formula; system; method; remark; result
2×1-reconstructed clean Si(001); reaction Si3H8(g) → SiH(SiH3)2* + H* (dissociative adsorption) at the two atoms of one dimer (bare Si and bare Si), A = 2.36 nm² per surface cell; HSE06-D3(BJ)//r2SCAN+rVV10; not checked against measurements; "adsorption energy prior to reaction, negative for binding -1.05 eV; overall reaction energy, from the separated reactants to the product -2.92 eV"
H-covered Si₀.₅Ge₀.₅(100) surface (2×1, 1 H on each dimer atom); etch step (*GeH)(*Si)2SiH + HF(g) → (*Si)2SiHF + *GeH2 (HF breaking the Si-Ge dimer bond), attack on the 2.46 Å bond of Si, initial distances to H, Si, Si and Ge of 1.49, 2.35, 2.36 and 2.46 Å respectively, 1.22 nm² slab cell; r2SCAN+rVV10; "not checked against measurements; one random arrangement of the alloy"; "pre-reaction adsorption energy (negative = favorable) -0.20 eV; energy of the product state with respect to the non-interacting reactants -1.17 eV"
hydroxylated (101) face of α-cristobalite (SiO₂) bearing 4.9 Q³ silanols per nm²; etch step (*O)3SiF + PF3(g) → (*O)2SiF2 + *OPF2 (PF3 breaking the Si-O back bond), simulation cell of 1.63 nm²; RPBE//r2SCAN+rVV10; not checked against measurements; "pre-reaction adsorption energy (negative = favorable) 0.14 eV; energy of the product state with respect to the non-interacting reactants 1.55 eV"
LaF3(0001); ligand transfer F* + BCl3 → Cl* + BFCl2, which hands Cl to a top La atom (originally bonded to 9 F), 1.33 nm² cell; r2SCAN+rVV10; not checked against measurements; "pre-reaction adsorption energy, negative for a bound state -1.32 eV; reaction energy ΔE = E(separated products) − E(separated reactants) -0.76 eV; energy of the adsorbed products relative to the separated reactants, before desorption -1.24 eV; energy of the desorbed gaseous product relative to its adsorbed state 0.48 eV"
a-Si₃N₄ with 4.3 NH₂/nm² and 4.3 NH/nm²; etch step (*N)3Si(NH2) + HF(g) → (*N)2SiF(NH2) + *NH (HF breaking the Si-N back bond), initial d(Si-N) = 1.72, 1.75, 1.77, 1.77 Å at the reacting Si, 1.77 Å bond broken, cell area 1.16 nm²; RPBE//r2SCAN+rVV10; "not checked against measurements; one patch of a glass that a learned potential made; one site of one small amorphous model; the surface is metastable, as it has a lower form"; pre-reaction adsorption energy (negative = favorable) -0.64 eV
otherwise Cl-covered Ge(001)-2×1; reaction SiH2Cl2(g) → SiHCl2* + H* (dissociative adsorption) at the two atoms of one dimer (bare Ge and bare Ge), 2.56 nm² cell; r2SCAN+rVV10; not checked against measurements; "adsorption energy prior to reaction, negative for binding -0.72 eV; overall reaction energy, from the separated reactants to the product -1.67 eV"
H-terminated GaN(0001)-(2×2) with N adatoms; "reaction B(C2H5)3(g) + H* → B(C2H5)2* + C2H6(g) (exchange with a surface group; the molecule's C atom bonds to the surface group's H atom, and the rest of the molecule stays on the surface) at a surface N adatom, A = 1.05 nm² per surface cell"; r2SCAN+rVV10; not checked against measurements; "adsorption energy prior to reaction, negative for binding -1.39 eV; net reaction energy including product desorption, from separated reactants to separated products -1.38 eV; E(adsorbed products) − E(separated reactants), before desorption -1.74 eV; energy needed to release the adsorbed product into the gas phase 0.36 eV"
hydroxylated monoclinic HfO2(-111), with 2.3 terminal OH and 2.3 bridging OH per nm²; "reaction O-SiMe2(NMe2)* + H2O → O-SiMe2(OH)* + HNMe2 (co-reactant's ligand exchange; following O-H* + SiMe2(NMe2)2 → O-SiMe2(NMe2)* + HNMe2; the grafted Si is bonded to one O of the surface), 1.31 nm² cell"; ωB97M-V//r2SCAN+rVV10; not checked against measurements; "adsorption energy prior to reaction, negative for binding -1.26 eV; net reaction energy including product desorption, from separated reactants to separated products 0.54 eV; energy of the separated products relative to the separated reactants, at the best site found -0.54 eV; E(adsorbed products) − E(separated reactants), before desorption -1.05 eV; energy needed to release the adsorbed product into the gas phase 1.59 eV"
uncovered monoclinic ZrO₂ (1̄11); etch step Cl2(g) → Cl (on 1 O and 1 Zr) + Cl (on 2 Zr) (Cl2 breaking its Cl-Cl bond), surface area of 1.33 nm² per cell; RPBE//r2SCAN+rVV10; not checked against measurements; "pre-reaction adsorption energy, negative for a bound state -0.03 eV; reaction energy ΔEr from the isolated reactants to the product -0.17 eV"
hydroxylated β-Ga2O3(010), with 5.8 terminal OH and 5.8 bridging OH per nm²; reaction O-H* + MoO2Cl2 → O-MoO2Cl* + HCl (first ligand exchange), 1.37 nm² cell; rev-vdW-DF2//r2SCAN+rVV10; not checked against measurements; "adsorption energy prior to reaction, negative for binding -1.31 eV; net reaction energy including product desorption, from separated reactants to separated products -0.73 eV; energy of the separated products relative to the separated reactants, at the best site found -0.89 eV; E(adsorbed products) − E(separated reactants), before desorption -1.04 eV; energy needed to release the adsorbed product into the gas phase 0.31 eV"
2×1-reconstructed Si(001), otherwise H-terminated; "reaction SiHCl3(g) → SiHCl2* + Cl* (dissociative adsorption; SiHCl2 goes to the P atom and Cl to the Si atom) at the two atoms of one dimer (bare Si and bare P), A = 2.36 nm² per surface cell"; HSE06-D3(BJ)//r2SCAN+rVV10; not checked against measurements; adsorption energy prior to reaction, negative for binding -0.54 eV